Simulation summary

According to r²SCAN, Sn2GePb5 (Cmm2) (+3% equibiaxial strain in (001)) has a largest Ge–ligand distance in the first coordination shell of 2.812 angstrom and a strain along the (001) plane normal of -3.659 %.
According to r2SCAN+rVV10, Sn2Ge2Se3Te (Pm) ([010] axis strained uniaxially by +4.5%) has a largest Ge–ligand distance in the first coordination shell of 2.773 angstrom and an average strain perpendicular to the loading direction of -1.736 %.
According to r²SCAN, Si6CSn2Ge3 (C2) (+0.8% equibiaxial strain in (001)) has a largest Ge–ligand distance in the first coordination shell of 2.527 angstrom and a strain along the (001) plane normal of -0.457 %.
According to GGA-PBEsol, Ge2STe (Cm) (+1% equibiaxial strain in (100)) has a largest Ge–ligand distance in the first coordination shell of 3.142 angstrom and a strain along the (100) plane normal of -1.073 %.
At the HSE level, Ba4SiGeO8 (Pmn2_1) shows a largest Ge–ligand distance in the first coordination shell of 1.770 angstrom.
At the r²SCAN level, Ba2SnGe (Amm2) shows a largest Ge–ligand distance in the first coordination shell of 2.824 angstrom.
According to HSE, SiGeO4 (P1) (at p = 6 GPa) has a largest Ge–ligand distance in the first coordination shell of 1.737 angstrom and a volume change of -14.76 %.
According to r²SCAN, CrB-type YGe (Cmcm) ([100] axis strained uniaxially by -2.4%) has a largest Ge–ligand distance in the first coordination shell of 3.187 angstrom and an average strain perpendicular to the loading direction of 0.782 %.
At the r²SCAN level, Pb2SiGe3 (Cm) (at p = 6 GPa) shows a largest Ge–ligand distance in the first coordination shell of 2.658 angstrom and a volume change of -8.947 %.
At the r²SCAN level, orthorhombic NiGe (Pnma) shows a largest Ge–ligand distance in the first coordination shell of 2.487 angstrom.
According to r²SCAN, SnGe2Si5 (Pmm2) (-1.2% biaxial strain in the (100) plane) has a largest Ge–ligand distance in the first coordination shell of 2.409 angstrom and a strain along the (100) plane normal of 0.596 %.
According to r²SCAN, Sn2HfGeN4 (Cm) ([010] axis strained uniaxially by +3%) has a largest Ge–ligand distance in the first coordination shell of 1.910 angstrom and an average strain perpendicular to the loading direction of -0.480 %.